Formula	Space group	Method	Elastic shear modulus [GPa]	E-modulus [GPa]
AlGaAg2O4	P-3m1, no. 164	DFT-r2SCAN	55	148
IrNiLiF6	P42nm, no. 102	r²SCAN+U	28	77
Mn2TaB4	Immm, no. 71	DFT-r2SCAN	217	511
TiTe3 (titanium tritelluride)	P21/m, no. 11	r²SCAN+D4	15	38
Zn7La8C8As	Cm, no. 8	DFT-r2SCAN	29	76
Au3CsSi2	P6/mmm, no. 191	DFT-r2SCAN	12	34
RhBO3	R-3c, no. 167	DFT-r2SCAN	118	303
Al3BaSi	I4mm, no. 107	DFT-PBEsol	36	89
AgPbCuTe3	P21/m	r²SCAN+rVV10	14	39
L21 InZrPd2	-	DFT-r2SCAN	35.6	99.2
HfSe5	Cmcm	r²SCAN+rVV10	15	39
orthorhombic barium cerate	Pnma, no. 62	DFT-r2SCAN	51	133
Pb3CaTe4	R-3m, no. 166	r²SCAN+rVV10	26	65
PdTh2	I4/mcm, no. 140	DFT-r2SCAN	21	58
Sc3Si5	P-62m, no. 189	DFT-PBEsol	82	196
AgLaSi2	Cmcm, no. 63	DFT-r2SCAN	58	143
Al2Ba3P4	Pnma, no. 62	DFT-r2SCAN	26	65
BiBaO2Cl	Cmcm, no. 63	r²SCAN+rVV10	23	59
Sc6SbS4	Cmcm, no. 63	r²SCAN+rVV10	45	117
IrSb7Te16F48	P1, no. 1	r²SCAN+rVV10	7	18
Ti4P3	I-43d, no. 220	DFT-r2SCAN	83	213
GaNi27Si26	Pm-3m, no. 221	DFT-r2SCAN	27	78
Co3Sr4O10	P21/c, no. 14	DFT-r2SCAN	59	151
BiPb15Se16	Im-3m, no. 229	r²SCAN+rVV10	23	60